{"formula": "AlVTe₂O₈", "sg": "P2₁/c, monoclinic", "xc": "r2SCAN+rVV10", "modulus of rigidity [GPa]": 39.6, "Young's modulus of elasticity [GPa]": 95.8, "Poisson's ratio (μ)": 0.21, "crystallographic density D_x [g/cm^3]": 5.04, "bulk modulus [GPa]": 49.1, "universal elastic anisotropy (A_U)": 0.96}
{"formula": "Ta₄ZnSi", "sg": "I422, tetragonal", "xc": "r2SCAN meta-GGA", "intensity reflection coefficient at 450 nm [%]": 52, "intensity reflection coefficient at 550 nm [%]": 51, "intensity reflection coefficient at 633 nm [%]": 52, "intensity reflection coefficient at 650 nm [%]": 52}
{"formula": "MgGa₂P₂", "sg": "P6₃/mmc, hexagonal", "xc": "HSE06 hybrid DFT", "calculated E_g [eV]": 0.00}
{"formula": "Au2(Se2O5)(SeO3)2", "sg": "C2/c", "xc": "r2SCAN shifted to the HSE06 gap", "refractive index extrapolated to infinite wavelength": 2.07, "electronic dielectric constant": 4.29, "refractive index at 589 nm": 2.16, "optical anisotropy Δn in the long-wavelength limit": 0.191, "589 nm birefringence": 0.223, "Abbe number": 15}